Task: estimate the RPBE//r2SCAN+rVV10 result for the etch step (*O)3SiF + H2O(g) → (*O)2SiF(OH) + *OH (H2O breaking the Si-O back bond; biaxially strained by -4%) on α-cristobalite SiO2(101) surface with 4.9 single silanols/nm² (simulation cell of 1.50 nm²) (remark: r2SCAN+rVV10 missed its lab check on barriers).
Answer: activation barrier (from the adsorbed state) 2.06 eV, transition-state energy (relative to the separated reactants) 1.70 eV and reverse barrier 1.53 eV

Q: What does RPBE//r2SCAN+rVV10 give for the etch step (*Ge)GeH(OH)2 + HF(g) → *GeH + GeHF(OH)2(g) (HF breaking the last Ge-Ge back bond) on Ge(111):H (1 H per top Ge) (simulation cell of 1.25 nm²) (remark: r2SCAN+rVV10 missed its lab check on barriers)?
A: The activation barrier (from the adsorbed state) is 1.84 eV, the transition-state energy (relative to the separated reactants) is 1.59 eV and the reverse barrier (from the adsorbed products) is 1.69 eV.